{"compound": "Au4 Ge1", "space_group": "P4/nbm", "method": "HSEsol", "N(E) within ~0.2 eV of E_F [states/eV per atom]": 0.146}
{"compound": "C1 Ge1 La1 Mo2 Si1", "space_group": "P4mm", "method": "r2SCAN+SOC", "N(E) within ~0.2 eV of E_F [states/eV per atom]": 0.426}
{"compound": "Fe4 Pd1 Pt1", "space_group": "F-43m", "system": "parallel spins", "method": "PBEsol", "N(E) within ~0.2 eV of E_F [states/eV per atom]": 0.792, "maximum atom-resolved spin moment [Bohr magnetons]": 2.298}
{"compound": "Co1 Fe2", "space_group": "P-3m1", "system": "biaxially strained by -2.4% in the (0001) plane", "method": "TM", "N(E) within ~0.2 eV of E_F [states/eV per atom]": 0.572, "avg. Fermi velocity v_F [10⁵ m/s]": 4.525, "spin polarization P close to the Fermi level [%]": -36.42, "maximum atom-resolved spin moment [Bohr magnetons]": 2.497}
{"compound": "Hf3 S4 Te2", "space_group": "C2/m", "method": "optB88-vdW", "N(E) within ~0.2 eV of E_F [states/eV per atom]": 0.130}
{"compound": "NiAs-type scandium monotelluride", "system": "-0.8% [11-20] uniaxial strain", "method": "LDA", "N(E) within ~0.2 eV of E_F [states/eV per atom]": 0.875}
{"compound": "Rh4Cu2In2BC", "space_group": "I4/mmm", "system": "+6.75% shear strain between [110] and [001]", "method": "mBEEF", "N(E) within ~0.2 eV of E_F [states/eV per atom]": 0.299}
{"compound": "Sc4MgZnGa2", "space_group": "P4/mmm", "method": "PBEsol", "N(E) within ~0.2 eV of E_F [states/eV per atom]": 0.712}
{"compound": "Co4 Cu3", "space_group": "R-3m", "method": "r2SCAN", "N(E) within ~0.2 eV of E_F [states/eV per atom]": 0.518, "spin polarization P close to the Fermi level [%]": -47.68, "maximum atom-resolved spin moment [Bohr magnetons]": 1.872}
{"compound": "Al4 Ru5 Ti1", "space_group": "P4/mmm", "system": "P = 10 GPa", "method": "MS-PBEl", "N(E) within ~0.2 eV of E_F [states/eV per atom]": 0.697}
{"compound": "WHfTe4", "space_group": "Cm", "system": "on the lattice of WVTe4", "method": "HSE06", "N(E) within ~0.2 eV of E_F [states/eV per atom]": 0.453}
{"compound": "Ag2 Co2 In3 Sb3", "space_group": "P3m1", "system": "P = 4 GPa", "method": "HSE06", "N(E) within ~0.2 eV of E_F [states/eV per atom]": 0.346}
{"compound": "Cr1 Cu1 In2 S4", "space_group": "Amm2", "method": "LDA", "N(E) within ~0.2 eV of E_F [states/eV per atom]": 0.310, "spin polarization P close to the Fermi level [%]": 22.59, "maximum atom-resolved spin moment [Bohr magnetons]": 3.417}
{"compound": "Co1 Pt1 Ti6", "space_group": "I4/mmm", "method": "HSE06", "N(E) within ~0.2 eV of E_F [states/eV per atom]": 0.830}
{"compound": "Al5 Ni4 Ti1", "space_group": "P4/mmm", "method": "mBEEF", "N(E) within ~0.2 eV of E_F [states/eV per atom]": 0.464}
{"compound": "Al1 Co2 Nb1", "space_group": "P4/mmm", "method": "OFR2", "N(E) within ~0.2 eV of E_F [states/eV per atom]": 0.705, "avg. Fermi velocity v_F [10⁵ m/s]": 3.972}
{"compound": "Mn2 P2 Sc1", "space_group": "I4/mmm", "method": "LDA (VWN)", "N(E) within ~0.2 eV of E_F [states/eV per atom]": 0.932, "spin polarization P close to the Fermi level [%]": -23.09, "maximum atom-resolved spin moment [Bohr magnetons]": 0.399}
{"compound": "Pd2CuSn", "space_group": "P4/mmm", "method": "LDA", "N(E) within ~0.2 eV of E_F [states/eV per atom]": 0.391, "avg. Fermi velocity v_F [10⁵ m/s]": 6.797}
{"compound": "Mo1 Re4 Ta2", "space_group": "C2/m", "method": "HSE12s", "N(E) within ~0.2 eV of E_F [states/eV per atom]": 0.551}
{"compound": "Cd5S3SeTe", "space_group": "R3m", "system": "at 2 GPa", "method": "PBEsol", "N(E) within ~0.2 eV of E_F [states/eV per atom]": 0.146}
{"compound": "mitrofanovite Pt3Te4", "space_group": "R-3m", "method": "r2SCAN", "N(E) within ~0.2 eV of E_F [states/eV per atom]": 0.307}
{"compound": "Au3 Pt4", "space_group": "R3", "system": "in the Pt4Cu3 lattice", "method": "HSE06", "N(E) within ~0.2 eV of E_F [states/eV per atom]": 0.405}
{"compound": "K1 S6 U2", "space_group": "Immm", "method": "PBEsol+SOC", "remark": "doubtful", "N(E) within ~0.2 eV of E_F [states/eV per atom]": 1.144, "maximum atom-resolved spin moment [Bohr magnetons]": 1.168, "maximum absolute local orbital moment [Bohr magnetons]": 1.343}
{"compound": "La2AgHg", "space_group": "Fm-3m", "method": "optB86b-vdW", "remark": "doubtful", "N(E) within ~0.2 eV of E_F [states/eV per atom]": 1.172}
{"compound": "As1 Li1 Mg1 Pt1", "space_group": "F-43m", "method": "LDA (VWN)", "N(E) within ~0.2 eV of E_F [states/eV per atom]": 0.153, "avg. Fermi velocity v_F [10⁵ m/s]": 6.272}
{"compound": "Cu3 In2 Sb3 Sn1", "space_group": "Cm", "system": "+3% [010] uniaxial strain", "method": "r2SCAN", "remark": "doubtful", "N(E) within ~0.2 eV of E_F [states/eV per atom]": 0.426}
{"compound": "Ir1 Mg1 Sn2", "space_group": "Cmcm", "method": "revTPSS", "N(E) within ~0.2 eV of E_F [states/eV per atom]": 0.287}
{"compound": "Mn2 Mo1 N1", "space_group": "R3m", "system": "+2% biaxial strain in (11-20), no Poisson relaxation", "method": "HSE06", "N(E) within ~0.2 eV of E_F [states/eV per atom]": 0.416, "spin polarization P close to the Fermi level [%]": -1.11, "maximum atom-resolved spin moment [Bohr magnetons]": 3.099}
{"compound": "GdIn4", "space_group": "P21/m", "method": "r2SCAN", "N(E) within ~0.2 eV of E_F [states/eV per atom]": 0.383, "spin polarization P close to the Fermi level [%]": -9.98, "maximum atom-resolved spin moment [Bohr magnetons]": 6.897}
{"compound": "Hf2Zr4FeSn2", "space_group": "Amm2", "method": "MS-PBEl", "N(E) within ~0.2 eV of E_F [states/eV per atom]": 1.022}
{"compound": "Ir2 Pu1 Si2", "space_group": "P4/nmm", "system": "+1.5% [110] uniaxial strain", "method": "PBEsol", "remark": "not the ground state", "N(E) within ~0.2 eV of E_F [states/eV per atom]": 2.124, "spin polarization P close to the Fermi level [%]": 76.91, "maximum atom-resolved spin moment [Bohr magnetons]": 4.766, "strain-induced change in total energy [meV per atom]": 2.102, "longitudinal stress in uniaxial tension (+) or compression (−) [GPa]": 2.628}
{"compound": "Au1 Ca2 Pt1", "space_group": "Amm2", "system": "+1.2% [100] uniaxial strain", "method": "PBEsol", "N(E) within ~0.2 eV of E_F [states/eV per atom]": 0.351, "avg. Fermi velocity v_F [10⁵ m/s]": 6.777, "strain-induced change in total energy [meV per atom]": 0.522, "longitudinal stress in uniaxial tension (+) or compression (−) [GPa]": 0.690}